| compound | system | functional | remark | kinetic isotope effect on the forward rate, hydrogen over deuterium (at 125 °C) | kinetic isotope effect on the forward rate, hydrogen over deuterium (at 400 °C) | kinetic isotope effect on the reverse rate, hydrogen over deuterium (at 125 °C) | kinetic isotope effect on the reverse rate, hydrogen over deuterium (at 400 °C) |
|---|---|---|---|---|---|---|---|
| gallium dangling bond back-bonded to three nitrogen atoms near the interface of SiO₂ on polar Al₀.₂₅Ga₀.₇₅N faces | 0.6 Å into the Al0.25Ga0.75N from interface 1, the metal face, (0001), of Al0.25Ga0.75N against SiO2, total charge 0, reaction: among the atoms of Ga-H + NH3, a step that breaks Ga-H, Ga-O and N-H and forms Al-N, Al-H, Ga-O and H-H | r²SCAN + harmonic transition-state theory | one path at one site in one model; a more direct path may be much lower; the H2 is bound to the site; only H's modes are counted; no tunnelling; not checked against measurements | 2.9 | 1.9 | 1.5 | 1.5 |